Calculated properties

the gas-phase reaction Zr(iPr)4 → Zr(iPr)3 + iPr by ωB97M-V//PBE0-D3(BJ) (remark: not checked against measurements) -> bond dissociation energy at 298 K (as an enthalpy) 271.3 kJ/mol, Gibbs free energy change of the reaction at 298 K and 1 bar 218 kJ/mol, Gibbs free energy change of the reaction at 500 K and 1 bar 179 kJ/mol, Gibbs free energy change of the reaction at 700 K and 1 bar 140 kJ/mol
β-silicon nitride, antimony atom occupying a nitrogen lattice site, N site with 3 Si ligands, mean bond length 1.74 Å, net spin moment 1 μB when the charge is +3 and 0 μB when it is +2, metastable geometry at charge +2 by HSE (remark: it has rearranged away from the named sites; such values missed their lab check) -> E(q = +3, Req of q = +2) − E(q = +3, Req of q = +3) 0.79 eV, Huang–Rhys factor on the q = +3 potential energy surface, starting from the q = +2 structure 19, effective phonon frequency ħΩ for charge state +3 in the +3/+2 configuration coordinate diagram 33 meV, E(q = +2, Req of q = +3) − E(q = +2, Req of q = +2) 0.84 eV, Huang–Rhys factor on the q = +2 potential energy surface, starting from the q = +3 structure 19, effective phonon frequency ħΩ for charge state +2 in the +3/+2 configuration coordinate diagram 36 meV
C2H4 dissociation (C2H4* → 2 CH2*) on the Si termination of PtSi(011) (b < a < c setting) by optB88-vdW//rev-vdW-DF2 (remark: the same calculation in rev-vdW-DF2 missed its lab check) -> activation energy from the adsorbed reactant 2.26 eV, transition-state level on the energy profile, with the gas-phase reactant as zero 0.49 eV
perovskite CaSnO3, stress-free, space group Pnma, pseudocubic axes a ≤ b ≤ c by GGA-PBEsol (remark: the same calculation in r2SCAN+rVV10 missed its lab check) -> frequency of the soft mode polarized along a 103 1/cm, ω_soft (E ∥ b) 185 1/cm, soft-mode frequency along the c axis 185 1/cm, soft-mode share of the a-axis lattice permittivity 0.44, ratio of the soft-mode dielectric strength to the ionic permittivity along b 0.20, fraction of the c-axis ionic permittivity due to the soft mode 0.20
CoSi (space group P213), free-standing 0.75 nm diameter [111] nanowire, 32 atoms per repeat, as Co16Si16 by PBEsol on rescaled r2SCAN geometries (remark: partly reconstructed from the ideal cut; a lower magnetic state may have been missed) -> density of states at the Fermi level 0.835 states/(eV atom)
gas-phase dissociative ionization e⁻ + GaH2(NEt2) → GaH2 + NEt2⁺ (rearranged) + 2 e⁻ by r2SCAN-D4//ωB97X-D3(BJ) (remark: not checked against measurements) -> thermodynamic threshold energy at 0 K 8.42 eV
L21 Ni2HfAl, (110) single crystal, transport along [1-10], fully diffuse surface scattering (p = 0) by r2SCAN + a Boltzmann size-effect model (remark: not checked against measurements; its bulk resistivity comes from a calculation that missed its lab check) -> electrical resistivity at T = 295 K for a square cross-section interconnect line with 5 nm width 59.2 μΩ·cm, electrical resistivity at T = 295 K for a square cross-section interconnect line with 10 nm width 48.2 μΩ·cm, electrical resistivity at T = 295 K for a square cross-section interconnect line with 20 nm width 43.1 μΩ·cm
amorphous In-Ga-Zn-O (In:Ga:Zn = 2:2:1), Zn atom (bonded to 4 O; 3.16 Å from the defect) at interstitial H (charge -1; as H on metal; nearest metals In at 1.8 Å, In at 2.0 Å, Ga at 2.8 Å, In at 3.1 Å and Zn at 3.2 Å) by r²SCAN (remark: such values missed their lab check; a learned potential made the glass; usually not the lowest form at this charge) -> ⁶⁷Zn quadrupolar coupling constant C_Q 29.0 MHz, asymmetry parameter η of the electric field gradient tensor 0.32
cubic molybdenum (Mo) (space group Im-3m, no. 229), F-O complex (off-center substitutional F at the Mo site, interstitial O), 108-site cell, pair separation 2.87 Å, no common host neighbours, F with 5 and O with 4 Mo neighbours by r²SCAN -> excess relaxation volume of the pair over the two separated defects combined -0.4 Å³, maximum host-atom displacement 0.35 Å, q_Bader(F) -0.79 e, shortest fluorine-molybdenum distance 2.24 Å, off-center displacement of F 0.97 Å, q_Bader(O) -1.22 e
Σ3 (22-1)/(001)[1-10] asymmetric tilt GB in B1-HfN by r²SCAN (remark: a lower structure may exist) -> minimum Hf-Hf distance 3.09 Å, min. Hf–N distance, d_min 2.10 Å, minimum N-N distance 2.76 Å
CH3CH(CH)NCHCNC(CH2)CH2(a) → CH3CH(C)NCHCNC(CH2)CH2(a) + H(a) on the Ni(111) facet by RPBE//rev-vdW-DF2 -> activation energy from the adsorbed reactant 0.59 eV
reaction of water with Ge(OH)3-OSiH3 (SiGe oxide cluster model) that breaks the Ge–O bond in aqueous solution, associative reaction in pure water with 3 more waters included explicitly by PBE0-D3(BJ)/SMD//B3LYP-D4 (remark: this method missed its lab check) -> free energy of activation ΔG_act (25 °C, max. rise from reactants or any prior minimum) 46.9 kJ/mol, log10 k (Eyring, per bond, k in s⁻¹, 25 °C, pure water) 4.6
SiOCH, modeled as methylated amorphous SiO2 with 2.8 Si-CH3 and 1.4 OH per nm², inhibitor layer of FC6H4NH2 (bound by FC6H4NH2 → C6H5NF* + H*, opening a bond of the surface), lateral cell area: 1.45 nm² by r2SCAN+rVV10 (remark: this method missed its lab check on layers' densities and losses; one patch of a glass that a learned potential made; the slab may have a lower form; this layer may not form) -> areal density at saturation (limit: no sites left, or further molecules bound more than 0.7 eV less strongly than the first) 3.4 molecules per nm²
the reaction Ti(NH2)Br3* → Ti(HBr)(NH)Br2* on N/Ti-terminated TiN(100) by optB88-vdW//rev-vdW-DF2 (remark: the same calculation in rev-vdW-DF2 missed its lab check) -> activation energy from the adsorbed reactant 2.89 eV
bare tungsten(110), reaction Ru(tmm)(CO)3 → Ru(tmm)(CO)2* + CO* (Ru(tmm)(CO)3 = tricarbonyl(trimethylenemethane)ruthenium) at a full inhibitor layer of butanal (bound by butanal → C4H7O* + ½ H2; 4.0 per nm²), lateral cell area: 1.48 nm² by r2SCAN+rVV10 (remark: not checked against measurements; the inhibitors move aside, over an unknown barrier) -> transition-state energy relative to the separated reactants 0.77 eV, Ea from the adsorbed state 1.21 eV, transition-state energy difference between the inhibited and uninhibited surfaces (inhibited − uninhibited, each at its best site) 6.50 eV, reaction energy to the adsorbed products, relative to the separated reactants -0.22 eV
wurtzite ZnO (space group P63mc), Li on Zn's site by r²SCAN -> dNN(Li–O) at q = 0 1.90 Å, displacement of Li from the lattice site in charge state 0 0.20 Å
amorphous InGaZnO4 with 6.9 OH/nm², reaction O-SiH3* + H2O → O-SiH2(OH)* + H2 (co-reactant's ligand exchange; following O-H* + SiH3(NiPr2) → O-SiH3* + HNiPr2; the grafted Si is bonded to one O of the surface), 1.16 nm² slab cell by RPBE//r2SCAN+rVV10 (remark: not checked against measurements; one patch of a glass that a learned potential made) -> adsorption energy of the reactant before it reacts (negative values mean binding) -0.20 eV, energy of reaction between isolated reactants and isolated products -0.23 eV, E_rxn at the most stable site found (separated products vs. separated reactants) -0.80 eV, product-complex energy relative to the separated reactants (products adsorbed, not yet desorbed) -0.21 eV, desorption energy of the volatile product -0.03 eV
monoclinic hafnia (space group P21/c, no. 14), sulfur-vacancy pair (S_O–V_O), at the energy minimum of the migration path by r²SCAN (remark: a rival form or path lies close; not checked against measurements) -> Ω_rel at q = 0 2.1 Å³
2×1-reconstructed Si(100) slab with both atoms of every dimer singly H-terminated, C atom (in C11H21O2; bonded to 3 H and C; one of 6 alike) of reacted 2,2,6,6-tetramethyl-3,5-heptanedione (enol) (turned into C11H21O2 (with H from the slab, on Si)), surface concentration Γ = 0.42 nm⁻² by r2SCAN ΔSCF on r2SCAN+rVV10 geometries (remark: not checked against measurements; other products may be lower) -> core-level C 1s binding-energy shift (relative to C bonded to 3 H and C in gaseous Hthd, 1.54 Å from its heavy neighbour) -0.95 eV, initial-state part of the C 1s shift (relative to C bonded to 3 H and C in gaseous Hthd, 1.54 Å from its heavy neighbour) -0.15 eV, final-state (screening) part of the C 1s shift (relative to C bonded to 3 H and C in gaseous Hthd, 1.54 Å from its heavy neighbour) -0.80 eV
fluorinated cubic bixbyite In2O3(111), with 3.4 bridging F per nm², after replacing 1.1 O per nm² by 2 F each, lateral cell area of 1.78 nm² by r2SCAN+rVV10 -> initial mean Bader charge of surface In later bonded to 1 added F 1.95 e, mean net atomic charge (Bader) after modification, surface In with 1 added F neighbours 1.99 e, ⟨d⟩ before modification (intact back bonds to F and O, surface In receiving 1 added F) 2.186 Å, mean interatomic distance along the retained back-bonds between surface In bound to 1 newly introduced F and its F and O neighbours, following modification 2.185 Å
non-crystalline In-Zn oxide of metal composition In:Zn = 1:3, O atom (bonded to 3 In and 2 Zn at 2.07 to 2.57 Å), non-defective cell, melt-quench realization 1 by HSE06 on r2SCAN geometries (remark: such values missed their lab check; a learned potential made the glass; the sign means little, as η is near 1) -> ¹⁷O C_Q 2.01 MHz
reaction Co(iPr-dad)2(g) + AlI3(g) + 2 H2(g) → CoAl(s) + 4 C2H4(g) + 4 HCN(g) + 3/2 I2(g) + 4 CH4(g), iPr-dad: 1,4-diisopropyl-1,4-diazabutadiene by RPBE//rev-vdW-DF2 (remark: this method missed its lab check, putting depositions too far uphill) -> electronic energy change of the reaction, ΔE 4.55 eV, Gibbs free energy of reaction at 200 °C and 1 bar partial pressure of each gas -3.33 eV, Gibbs free energy of reaction at 300 °C and 1 bar partial pressure of each gas -4.84 eV, Gibbs free energy of reaction at 400 °C and 1 bar partial pressure of each gas -6.33 eV
clean (111) surface of aluminum, Cl atom (bonded to Mo, and to Al of the surface; one of 2 alike) of intact adsorbed MoO2Cl2, surface concentration Γ = 0.91 nm⁻² by r2SCAN ΔSCF on r2SCAN+rVV10 geometries (remark: not checked against measurements; partly dissociated, with a bond stretched by over 18%; at best metastable, as a reacted form is lower) -> Cl 2p3/2 core-level shift (CLS) from Cl bound to Mo in gas-phase MoO2Cl2 after conversion to the vacuum scale by adding the adsorbate-free surface's work function -3.90 eV, initial-state contribution to the Cl 2p3/2 core-level shift relative to Cl bonded to Mo in gas-phase MoO2Cl2, with the work function of the adsorbate-free surface added -1.41 eV, Cl 2p3/2 final-state shift (screening part only) vs. Mo-bonded Cl in MoO2Cl2(g), after adding the adsorbate-free surface work function -2.49 eV
gaseous SnMe3(vinyl), name: trimethyl(vinyl)tin by B2GP-PLYP-D3(BJ)//ωB97X-D3(BJ) (remark: not checked against measurements) -> vertical IP 9.47 eV, adiabatic IP 8.49 eV
gas-phase reaction e + Cu(OH)2 → OH⁺ + Cu(OH) + 2e by CCSD(T)//ωB97X-D3(BJ) (remark: not checked against measurements) -> thermodynamic threshold energy at 0 K 15.85 eV
P21/c Hf0.5Zr0.5O2 with 3.12% of the cations replaced by Mg, charge-balanced by O vacancies at 1.56% site concentration, polar-phase (001) in-plane lattice, ε∥ = 0%, this phase in its lowest-energy epitaxial orientation, single quasirandom Zr16Hf15MgO63 supercell by r2SCAN+rVV10 -> Q_Bader(Mg), mean 1.77 e, Q_Bader(Hf), mean 2.72 e, Q_Bader(Zr), mean 2.68 e, Q_Bader(O), mean -1.36 e
AlN(10-10), with one NH2 on each top Al and one H on each top N, band of the bend of NH bonded to three Al (the higher in wavenumber of 2 such; 2 modes per cell) at the reacting site before the step N-H* + SiMe3(NMe2) → N-SiMe3* + HNMe2, 0.9 nm² cell by rev-vdW-DF2 -> harmonic vibrational frequency (intensity-weighted average) 977 1/cm
reaction Ru(MeCp)* + O* → Ru* + cyclo[C(CH3)(O)CHCHCHCH]* on Ru(0001) by RPBE//rev-vdW-DF2 (remark: this method puts whole depositions too far uphill) -> reaction energy with each species adsorbed separately 1.94 eV
Rh(C2H4)(PF3)2 adsorbed on Al/Rh-terminated RhAl(110) by rev-vdW-DF2 -> q_ads (Bader) -0.85 e, ΔΦ upon adsorption (1 adsorbate per 1.77 nm²) 0.03 eV, harmonic ν_max of the adsorbate 3132 1/cm
the reaction Mo(N(CH3)2)3* → Mo(N(CH3)2)2* + N(CH3)2* on Si-terminated tetragonal MoSi2(112) by RPBE//rev-vdW-DF2 (remark: this method puts whole depositions too far uphill) -> reaction energy with each species adsorbed separately -1.45 eV
adsorbed NH3 on Rh(111) by rev-vdW-DF2 -> vibrational zero-point energy change accompanying adsorption 0.11 eV, q_ads (Bader) 0.19 e, ΔΦ upon adsorption (1 adsorbate per 1.01 nm²) -0.94 eV, harmonic ν_max of the adsorbate 3432 1/cm
gaseous GeF4(NCMe), name: (acetonitrile)tetrafluorogermanium by r2SCAN-D4//ωB97X-D3(BJ) (remark: not checked against measurements) -> vertical IP 12.14 eV, adiabatic ionization energy (cation is a weakly bound complex of fragments) 11.78 eV, adiabatic electron affinity for forming the anion as weakly bound fragments 1.79 eV, vertical detachment energy of the anion (weakly bound fragments) 4.23 eV